1. NdPdSb2 (P4/nmm): r2SCAN meta-GGA elastic modulus c11 119 GPa, elastic modulus c12 47.9 GPa, elastic modulus c13 52.3 GPa, elastic modulus c33 105 GPa, elastic modulus c44 31.9 GPa, elastic modulus c66 33.3 GPa
2. monoclinic AgAuS2Tl (#13): HSE06 hybrid DFT computed band-gap energy 0.0 eV
3. orthorhombic GeY3Zn3 (#44): r2SCAN meta-GGA (remark: metallic, and in good metals electrons carry most of the heat) K/μ 1.63, v_l 4.78 km/s, transverse sound velocity 2.78 km/s, mean sound velocity v_m 3.08 km/s, Debye temperature (Θ_D) 326 K, κ_ph,min 0.73 W/(m K)
4. La3BiO3 (C2/m): r2SCAN meta-GGA elastic modulus c46 1.6 GPa
5. orthorhombic Li6Pb5Sr3 (#71): r2SCAN meta-GGA resistivity–mean free path product along the worst axis 59.5 ×10⁻¹⁶ Ω m²
6. trigonal Br6HoInSr (#163): r²SCAN+rVV10 density of states effective mass for electrons 2.5 m_0, 300 K effective density of conduction-band states N_C 1e+20 per cm³, energy difference between the first and second conduction bands 0.07 eV, effective mass of holes 0.76 m_0, effective hole mass for density of states calculations 0.73 m_0, 300 K effective density of valence-band states N_V 1.6e+19 per cm³
7. rhombohedral CuTe3 (#166): r²SCAN+rVV10 optical dielectric constant (real part, 633 nm) -33, imaginary part of the relative permittivity at 633 nm 14
8. Ba3SrY8Cu4O20 (Pm): r²SCAN shifted to the HSE06 gap static refractive index n(0) 1.98, high-frequency dielectric constant ε_∞ 3.94, real refractive index (589 nm) 2.03, long-wavelength birefringence 0.076, birefringence value (Δn) at λ = 589 nm 0.098, Abbe value 28
9. rhombohedral AlBi2CoO6 (#146): r²SCAN+U shifted to the HSE06 gap static refractive index n(0) 2.44, high-frequency dielectric constant ε_∞ 5.95, real refractive index (589 nm) 2.55, long-wavelength birefringence 0.050, birefringence value (Δn) at λ = 589 nm 0.066, Abbe value 17
10. FeAt2 (Ibam): HSE06 hybrid DFT computed E_g^dir 1.86 eV, computed E_gap with SO coupling 1.85 eV
11. tetragonal Ag5Mg4Y (#123): r2SCAN meta-GGA mean atomic volume 19 A^3/atom
12. triclinic C8H8Cl2CuNO2 (#2): r²SCAN+rVV10 E above hull 181 meV/atom, cohesive energy (E_coh) 4.80 eV/atom, ρ_calc 1.99 g/cc
13. triclinic HgNp3S8Tl3 (#2): r²SCAN+rVV10 saturation magnetization 0.28 T
14. TlBiCr2O8 (P-3): r2SCAN meta-GGA hole effective mass in the ab plane 6.0 m_0, hole effective mass along c 2.4 m_0
15. monoclinic AuPtSe4 (#12): r²SCAN+rVV10 mean atomic volume 21 A^3/atom
16. monoclinic C2O6Rb2Rh (#12): HSE06 hybrid DFT computed E_g^dir 2.50 eV